Calculated properties

## Cu$_2$HgSnSe$_3$S (space group Cm)
r2SCAN results
E$_f$: -0.35 eV per atom

## ordered HfS$_{0.75}$SeTe$_{0.25}$ (space group P3m1)
LDA results
remark: doubtful: it includes the strain energy of another functional's geometry
E$_f$: -1.45 eV per atom

## CsPdO6I (space group P312)
MACE-MPA-0 (machine-learned potential) results
E$_f$: -0.82 eV per atom

## ordered In$_{0.5}$Al$_{0.375}$Ga$_{0.125}$S$_{0.75}$Se$_{0.25}$, two-dimensional crystal
r2SCAN results
E$_f$: -0.80 eV per atom

## La$_3$YAg$_4$O$_4$ (space group I4mm)
SevenNet-l3i5 (machine-learned potential) results
E$_f$: -1.91 eV per atom

## ordered In$_{0.1}$Ga$_{0.1}$Al$_{0.8}$N (space group P4/m)
r2SCAN+rVV10 results
remark: doubtful: it includes the strain energy of another functional's geometry
E$_f$: -1.20 eV per atom

## AgNbSe3 (space group Cmcm, orthorhombic)
HSE06 results
remark: doubtful: it includes the strain energy of another functional's geometry
E$_f$: -0.66 eV per atom

## ordered In$_{0.75}$Ga$_{0.25}$Se$_{0.5}$S$_{0.5}$ (space group Pm)
SevenNet-0+D3(BJ) (machine-learned potential) results
E$_f$: -0.56 eV per atom

## V5S8 (space group C2/m)
PBEsol results
E$_f$: -1.05 eV per atom

## Sc$_4$Mo$_4$B$_5$C (space group P1)
PET-OMAD-S (machine-learned potential) results
E$_f$: -0.27 eV per atom

## ordered Cs$_{0.5}$Rb$_{0.5}$Ag$_3$TeS (space group Cm)
mBEEF results
remark: doubtful: it includes the strain energy of another functional's geometry
E$_f$: -0.56 eV per atom

## CuSn$_4$ (space group Ccce)
HSE06 results
E$_f$: 0.09 eV per atom

## stannite Cu$_2$HgSiTe$_4$
LDA results
remark: doubtful: it includes the strain energy of another functional's geometry
E$_f$: 0.01 eV per atom

## ordered Cs$_{0.4}$Na$_{0.2}$Li$_{0.4}$Br (space group C2/m)
PBEsol results
E$_f$: -1.77 eV per atom

## Co$_3$Pd$_3$HfGe$_4$ (space group Pm)
WC results
remark: doubtful: it includes the strain energy of another functional's geometry
E$_f$: -0.37 eV per atom

## Mn$_2$Co$_5$RhAl$_8$ (space group I4/mmm)
PBEsol results
E$_f$: -0.58 eV per atom

## YNi$_2$SiP (space group I4mm)
MACE-MPA-0 (machine-learned potential) results
E$_f$: -0.95 eV per atom

## Sc4IrCu2Al (space group R-3m)
LDA results
remark: doubtful: it includes the strain energy of another functional's geometry
E$_f$: -0.53 eV per atom

## ordered Mg$_{0.5}$Zn$_{0.5}$Sc (space group P4/mmm)
OFR2 results
remark: doubtful: it includes the strain energy of another functional's geometry
E$_f$: -0.21 eV per atom

## ordered Cd$_{0.25}$Zn$_{0.75}$O (space group I$\bar{4}$2m)
r2SCAN+D3(BJ) results
remark: doubtful: it includes the strain energy of another functional's geometry
E$_f$: -1.51 eV per atom

## ordered In$_{0.4}$Al$_{0.6}$P$_{0.2}$As$_{0.8}$ (space group Cm)
MACE-MPA-0 (machine-learned potential) results
E$_f$: -0.39 eV per atom

## HfPtS3Se (space group Pm), sheet, 1 layer
LDA results
E$_f$: -0.97 eV per atom

## r-TiAl$_2$
WC results
remark: doubtful: it includes the strain energy of another functional's geometry
E$_f$: -0.45 eV per atom

## CoRuAg$_3$Cu$_3$ (space group P2/m)
PBEsol results
E$_f$: 0.28 eV per atom

## stillwellite-type SrBPO$_5$
optB86b-vdW results
remark: doubtful: it includes the strain energy of another functional's geometry
E$_f$: -2.87 eV per atom

## CsRbH2BrCl3 (space group C2)
r2SCAN results
E$_f$: -1.40 eV per atom

## Ca$_3$Ag$_7$Zn$_2$ (space group R$\bar{3}$m)
MACE-MPA-0 (machine-learned potential) results
E$_f$: -0.25 eV per atom

## Y$_2$PTe (space group P6$_3$/mmc)
r2SCAN+SOC results
remark: doubtful: it includes the strain energy of another functional's geometry
E$_f$: -1.83 eV per atom

## Ta$_2$MoVS$_8$ (space group Pmm2)
HSE06+D3(BJ) results
remark: doubtful: the cell isn't fully relaxed
E$_f$: -1.20 eV per atom

## ordered SnCdSTe$_{0.25}$Se$_{0.75}$ (space group Fmm2)
LDA results
remark: doubtful: it includes the strain energy of another functional's geometry
E$_f$: -0.52 eV per atom

## Sc$_2$ZrCo$_3$ (space group P4/mmm)
SevenNet-0 (machine-learned potential) results
E$_f$: -0.38 eV per atom

## Sn$_2$PtS$_4$Se$_2$ (space group Cm), two-dimensional crystal, 1 layer
rVV10 results
E$_f$: -0.34 eV per atom